Calculated properties

Q: What does HSE06+D3 give for bcc Ar?
A: The cell parameter a is 4.447 angstrom, the volumetric mass density is 1.509 g cm⁻³ and the ⟨dNN⟩ is 3.851 angstrom.
In the lab, Ar (fcc, Fm-3m) shows a density of 1.78 g/cm³.

Task: estimate the MACE-MPA-0 (machine-learned potential) result for KCd2Hg2As3 [R-3m].
Answer: volume per atom 27.8 Å³/atom

Task: estimate the rev-vdW-DF2 result for SnTi2Se6 [C2/m].
Answer: E_form -0.83 eV/atom

Task: estimate the r2SCAN result for Al2Fe3Mn [P-3m1, no. 164].
Answer: volumetric mass density 6.113 g cm⁻³, ⟨dNN⟩ 2.503 angstrom, cell parameter a 4.141 angstrom, lattice parameter c 10.12 angstrom and avg. NN distance at the Fe site (8 neighbors) 2.534 angstrom

Task: estimate the r2SCAN+rVV10+SOC result for Co4MoRhRuTa [Amm2, no. 38].
Answer: electronic DOS in a window of about ±0.2 eV centered on the Fermi energy 0.720 states/eV per atom

Q: What does SevenNet-0 (machine-learned potential) give for Co6MoTa [I4mm, no. 107]?
A: The bulk modulus B0 is 244 GPa.

Q: What does HSE06 give for AsB2Sb [P3m1, no. 156]?
A: The calculated E_gap is 1.21 eV.

Task: estimate the PBEsol result for AgBi2Pd9 [P4/mmm, no. 123] (under an applied pressure of 4 GPa).
Answer: volume per atom 15.8 Å³/atom

Task: estimate the EAM (force field) result for Au3Mg [I4/mmm] (+2% uniaxial strain along [001], other dimensions held).
Answer: strain energy 3.095 meV per atom and tension-positive uniaxial stress 2.747 GPa

Task: estimate the HSE06 result for Rb4CuAgP2 [C2/m] (C2/m order with 33% unlike pairs).
Answer: energy difference ΔE with respect to the C2/m arrangement having 100% dissimilar-atom pairs 1.044 meV per atom

Q: What does vdW-DF-cx give for NpIr2Si2 [P4/nmm] (+2.25% uniaxial strain along [001], other dimensions held) (remark: not the ground state)?
A: The electronic DOS in a window of about ±0.2 eV centered on the Fermi energy is 1.755 states/eV per atom, the spin polarization around the Fermi energy is 72.47 % and the largest on-site spin moment is 3.411 Bohr magnetons.

Task: estimate the PET-OMat-S (machine-learned potential) result for As2CaPd2Sc [P-3m1, no. 164].
Answer: lowest optical phonon frequency at Γ (imaginary shown as negative) -62.27 cm^-1

Task: estimate the N12 result for FeSn4 [P4/mcc, no. 124] ((001) plane strained biaxially by +1.5%).
Answer: volume per atom 22.2 Å³/atom

Task: estimate the SevenNet-0 (machine-learned potential) result for CCdCo2Rh [P4/mmm, no. 123].
Answer: Voigt–Reuss–Hill shear modulus 64.23 GPa, Young's modulus E in the Hill approximation 172.7 GPa, C11 296.1 GPa, C12 112.9 GPa, C13 119.5 GPa and C33 375.6 GPa

Task: estimate the HSE06 result for ordered Al0.5Ga0.5 [R-3m, no. 166].
Answer: electronic DOS in a window of about ±0.2 eV centered on the Fermi energy 0.335 states/eV per atom and average electron speed at the Fermi level 16.17 10⁵ m/s

Q: What does PBEsol give for Al4BaSe4SrTe4 [C222, no. 21]?
A: The hole conductivity effective mass (directional harmonic mean) is 0.625 mₑ and the median of the energy distribution of optical transitions is 4.847 eV.